Crystal	Symmetry	Functional	Heat of formation [eV per atom]
MoZrN2 (molybdenum zirconium nitride)	No. 123	RPBE	-0.7